DFT results

| Crystal | Space group | System | Theory | Remark | Result | measured |
|---|---|---|---|---|---|---|
| ordered HgS0.5Se0.5 | P3m1, #156 | under biaxial strain of -1.2% in the (0001) plane | DFT-PBEsol | - | a-axis length 4.203 Å; unit-cell edge length c 7.041 Å; density 7.896 g/cm^3; ⟨d_NN⟩ 2.568 Å; shortest center-to-vertex distance in the Hg coordination polyhedron 2.539 Å; d_max from Hg to its first coordination shell 2.657 Å | - |
| rubidium iodide | - | 2D slab | DFT (LDA) | - | ΔE_f -1.80 eV per atom | - |
| ordered Ge0.5Si0.5O2 | P63, #173 | P = 3 GPa | PET-OMat-S (machine-learned potential) | - | volume per atom 15.9 A^3/atom | - |
| TaSnSe4 | - | sheet | DFT-r2SCAN | - | vacuum work function 5.47 eV | - |
| rubidium fluoride | - | 2D slab, using the CsF cell parameters | DFT-HSE06 | - | theoretical electronic band gap 6.31 eV | - |
| ordered Cd0.5Zn0.5Cl2 | I-4, #82 | under biaxial strain of -1.5% in the (100) plane | HSE06@PBE | - | theoretical direct gap E_g,dir 4.989 eV | - |
| trigonal tellurium | P3121, #152 | uniaxially strained by +0.75% along [11-20] | PBE+D3(BJ) | - | mean transverse strain ε_trans -0.209 % | - |
| cadmium telluride | P6222, #180 | - | DFT-PBEsol | - | density 6.563 g/cm^3; ⟨d_NN⟩ 2.837 Å; a-axis length 4.526 Å; average Cd-site bond length (4 nearest neighbors) 2.837 Å | CdTe (F-43m): density = 5.86 g/cm³ (300 K) |
| Ge3S2Se | P-3m1, #164 | - | PET-MAD-S 1.6 (machine-learned potential) | - | G_H 36.15 GPa; VRH Young's modulus 89.55 GPa; elastic tensor component C11 102.8 GPa; elastic tensor component C12 26.34 GPa; elastic tensor component C13 42.24 GPa; elastic tensor component C33 86.71 GPa | - |
| Mn-Pd-Ni compound MnPdNi2 | Pmmm, #47 | - | PET-OMat-S (machine-learned potential) | - | highest Gamma-point phonon wavenumber of the calculated cell 288.1 cm⁻¹ | - |
| D022 VPt3 | I4/mmm, #139 | -3% strain along the [110] axis, no transverse cell relaxation | PET-OMat-S (machine-learned potential) | - | E(ε) − E(0) 19.37 meV atom⁻¹; uniaxial stress (+ tensile, − compressive) -14.64 GPa | - |
| ZrSnTe4 | P-3m1 | - | DFT (LDA) | - | density of electronic states g(E) within roughly 0.2 eV on either side of the Fermi level 0.367 states/eV per atom | - |
| KScCuO3 | Imm2 | - | DFT-r2SCAN | - | density of electronic states g(E) within roughly 0.2 eV on either side of the Fermi level 0.158 states/eV per atom | - |
| GeSc4Te7 | P-3m1, #164 | - | rev-vdW-DF2 | - | volume per atom 29.2 A^3/atom | - |
| ordered GaP0.5As0.5 | P3m1, #156 | P3m1-ordered, unlike-pair fraction 17% | DFT-r2SCAN | doubtful: it includes the strain energy of another functional's geometry | total energy with respect to the P3m1 configuration with 33% unlike-atom pairs -0.165 meV atom⁻¹ | - |
| ordered Hf0.25Zr0.75O2 | P-4m2, #115 | - | DFT-PBE | - | a-axis length 3.616 Å; unit-cell edge length c 10.54 Å; density 6.986 g/cm^3; ⟨d_NN⟩ 2.076 Å; shortest center-to-vertex distance in the O coordination polyhedron 2.073 Å; d_max from O to its first coordination shell 2.079 Å | - |
| Bi2Sb4Te9 | P-3m1, #164 | under biaxial strain of -3% in the (0001) plane | r2SCAN+D3(BJ) | - | volume per atom 32.5 A^3/atom | - |
| PtMoSe2Te2 | P3m1, #156 | - | rev-vdW-DF2 | - | ΔE_f -0.18 eV per atom | - |
| Ga-Ta compound GaTa | P63/mmc, #194 | - | PET-OMAD-S (machine-learned potential) | - | volume per atom 21.6 A^3/atom | - |
| Fe-Ru-Pt-Ni compound Fe3RuPtNi | P3m1, #156 | - | DFT (LDA) | not the ground state | density of electronic states g(E) within roughly 0.2 eV on either side of the Fermi level 1.261 states/eV per atom; largest local spin magnetic moment μ_spin 2.360 Bohr magnetons | - |
| strontium pyroniobate | Cmc21, #36 | ε_biax = -1.5% in the (100) plane, all other strains zero | DFT-r2SCAN | - | ⟨d_NN⟩ 2.006 Å; shortest center-to-vertex distance in the Nb coordination polyhedron 1.812 Å; d_max from Nb to its first coordination shell 2.288 Å | - |
| thallium oxide (Tl4O3) | - | 2D slab, biaxial in-plane strain ε = -1% | HSE06@PBE | - | theoretical electronic band gap 1.48 eV | - |
| Fe-Co-Ni compound FeCoNi2 | Cm, #8 | ε_biax = +3% in the (001) plane, all other strains zero | MACE-MPA-0 (machine-learned potential) | - | E(ε) − E(0) 24.86 meV atom⁻¹; average of the two in-plane principal stresses (tension taken as positive) 10.99 GPa | - |
| Au-Cu-Sn compound Au2CuSn3 | Cm, #8 | ε_biax = -3% in the (010) plane, all other strains zero | DFT-r2SCAN | doubtful | density of electronic states g(E) within roughly 0.4 eV on either side of the Fermi level 0.330 states/eV per atom; E(ε) − E(0) 26.82 meV atom⁻¹ | - |